| compound | space group | method | elastic stiffness coefficient c<sub>33</sub> [GPa] | elastic stiffness coefficient c<sub>44</sub> [GPa] | Poisson's ratio (Voigt–Reuss–Hill average) | longitudinal wave speed c<sub>L</sub> in a polycrystal [km s⁻¹] | transverse elastic wave velocity in the polycrystal [km s⁻¹] | elastic Debye temperature θ<sub>D</sub> [K] |
|---|---|---|---|---|---|---|---|---|
| Sr<sub>2</sub>PdAgN | P4/mmm | HSE06 | 150.7 | 24.19 | 0.283 | 4.102 | 2.256 | 264.6 |